{"formula": "cubic Co4 Fe3 In1", "sg": "#229", "xc": "r2SCAN", "mass per unit volume [g/cm3]": 8.71, "decomposition energy ΔEd (compound minus competing phases) [meV atom⁻¹]": 129, "energy of cohesion [eV atom⁻¹]": 4.45, "DOS at the Fermi level [per eV per atom]": 0.18}